Computed values

Formula & Space group & System & Functional & Remark & Result \\
\hline
one added water molecule (whole or as two hydroxyls) in amorphous In-Ga-Zn oxide (In:Ga:Zn = 5:1:6) & - & at a site beside a void where it rests at charge 0 as a whole molecule, with O bonded to Zn at 2.05 Å, Zn at 2.29 Å & HSE06 (relaxed in HSE06) & a learned potential made the glass; not checked against measurements, and a related check on crystals missed; one site in one model & dissociation energy ΔE_diss (intact molecule → two hydroxyls) 0.03 eV \\
Ga/Y co-substituted wurtzite AlN with cation-site fractions of 12.5% Ga and 12.5% Y & - & 0 GPa, Al36Ga6Y6N48 quasirandom supercell, single configuration, one polar domain & r2SCAN+rVV10 & this method missed its lab check & piezoelectric strain constant d33 8.1 pm/V; piezoelectric strain constant d31 -3.5 pm/V; piezoelectric strain constant d15 -4.1 pm/V; substrate-clamped piezoelectric response d33,f along c 5.41 pm/V \\
Ge(100)-(2×1):H with one H per dimer atom & - & etch step (*Ge)2(*GeH)GeH + HF(g) + H2O(g) → (*Ge)(*GeH)GeHF + *GeH + H2O(g) (HF breaking the Ge-Ge back bond, with H2O as the proton's relay), cell area 1.28 nm² & r2SCAN+rVV10 & this method missed its lab check on barriers & activation energy from the adsorbed state 1.82 eV; E(TS) − E(separated reactants) 0.97 eV; reverse barrier from the adsorbed products 1.08 eV \\
gas-phase dissociative electron attachment e⁻ + BMe2(NHMe) → BMe(NHMe)⁻ + CH3 & - & - & B2GP-PLYP-D3(BJ)//ωB97X-D3(BJ) & not checked against measurements & minimum energy thermochemically required for the reaction at 0 K 4.28 eV \\
the aqueous cleavage of the Si-N bond of Si(OSiH3)3-NHSiH3 (a cluster model of silicon oxynitride) by acid hydrolysis with H3O⁺ & - & 3 further explicit waters, etchant at 1 mol/L, associative path & LC-ωPBE-D3(BJ)/SMD//B3LYP-D4 & this method missed its lab check; ωB97M-V's Si-N barriers are far below those from measured etch rates & Gibbs free energy barrier at 25 °C (largest rise from the reactants or any preceding minimum) 54.5 kJ mol⁻¹; log10(k_Eyring/s⁻¹) per bond at 25 °C with 1 mol/L etchant 3.2 \\
gas-phase dissociative ionization e⁻ + MoCl4(NMe2) → MoCl4⁺ + NMe2 + 2 e⁻ & - & - & r2SCAN-D4//ωB97X-D3(BJ) & not checked against measurements & minimum energy thermochemically required for the reaction at 0 K 10.40 eV \\
bare Ir(111) & - & N atom (bonded to 3 Ir of the surface) of adsorbed atomic N, coverage 0.98 per nm² & r2SCAN on r2SCAN+rVV10 geometries & - & atoms-in-molecules (AIM) charge on N in the ground state -0.74 e; atoms-in-molecules (AIM) charge on N with the core vacancy present and its charge counted -0.83 e; gain in QTAIM electron population of the adsorbate due to the core hole (exaggerates the charge transfer) 1.10 \\
gas-phase ion-pair formation e⁻ + GaCl(NEtMe) → Ga(NEtMe)⁺ + Cl⁻ + e⁻ & - & - & r2SCAN-D4//ωB97X-D3(BJ) & not checked against measurements & minimum energy thermochemically required for the reaction at 0 K 6.34 eV \\
3R-MoS2 & R3m & Ga on Mo's site & DD-RSH-CAM & a charge may not be stable; this method missed its lab check & lowest stable net charge -3 e \\
a-InGaZnO4 (cooling rate 3 K/ps) & - & O atom (bonded to 2 In and 1 Ga; 3.78 Å from the defect) at an O vacancy (charge 0; the missing O was bonded to 1 Ga and 3 Zn; nearest metals Ga at 1.6 Å, Zn at 1.8 Å, Zn at 1.8 Å, Zn at 3.1 Å and Ga at 3.4 Å) & LAK on r2SCAN geometries & such values missed their lab check; a learned potential made the glass & NQCC C_Q for ¹⁷O 5.21 MHz \\
aqueous cleavage of the Si-O bond of Si(OH)2(O⁻)-OSiH3 (a cluster model of SiO2 in an alkali) by HF2⁻ & - & 3 additional explicit water molecules, 1 M etchant, associative mechanism & ωB97M-V/C-PCM//B3LYP-D4 & this method missed its lab check; the change with temperature is unreliable; continuum solvation is poor at so high a charge & log10(k_Eyring/s⁻¹) per bond at 80 °C with 1 mol/L etchant 4.2 \\
amorphous In-Ga-Zn oxide (In:Ga:Zn = 1:1:2) & - & O atom (neighbours Zn at 1.92 Å (which has 4 O), Zn at 1.96 Å (3 O), In at 2.17 Å (5 O), In at 2.29 Å (6 O); 3.41 Å from the defect) at an O vacancy holding one H (charge -1; as H on metal; the missing O was bonded to 1 In, 1 Ga and 2 Zn; nearest metals Zn at 1.9 Å, Zn at 1.9 Å, In at 2.5 Å, Ga at 2.9 Å and In at 3.4 Å) & DFT-r2SCAN & such values missed their lab check; a learned potential made the glass; it may ionize in a larger cell; metals trap two of the electrons, and in HSE06 such forms are almost never as stable as charge +1; includes a lasting rearrangement of the glass & NQCC C_Q for ¹⁷O 2.18 MHz; η_Q 0.27 \\